compound  space group  system  theory  remark  result  experiment
hexagonal diamond Si  P63/mmc  +1% uniaxial strain along [11-20]  GGA-PBE  -  E_strain 1.028 meV/atom; axial stress under uniaxial loading (tensile positive) 1.611 GPa  -
face-centered cubic Hf  -  -  GGA-PBEsol  -  stiffness matrix element C44 66.37 GPa; Poisson's ratio (Voigt–Reuss–Hill average) 0.311; aggregate compressional wave velocity VP 3.540 km s⁻¹; speed of sound (shear waves, polycrystal) 1.855 km s⁻¹; Debye temperature from elastic wave velocities 222.3 K  Hf (P63/mmc): longitudinal speed of sound 3840 m/s, or 3.84 km/s (polycrystal); Hf (hcp, P63/mmc): Poisson's ratio 0.289, transverse speed of sound 2 km/s; Hf (phase not stated): Debye temperature 252 K (mostly from low-temperature calorimetry)
AlIn2PSb2  I-4m2  -  GGA-PBE  doubtful: the gap is so narrow that the bands may be crossed or inverted  calculated smallest valence-to-conduction band gap at the same k-point 0.051 eV  -
Cd3V  I4/mmm  on the lattice of VAl3  r²SCAN  -  total magnetic moment per atom 0.75 Bohr magnetons per atom  -